| Formula | Symmetry | System | Theory | Remark | DOS within ~0.2 eV of EF [states/eV per atom] |
|---|---|---|---|---|---|
| NbZrO4 | P-4m2, no. 115 | (001) in-plane biaxial strain of +2.4% | BLYP | doubtful: the average over energy may be far from the value at the Fermi level itself, and can even change the other way | 0.677 |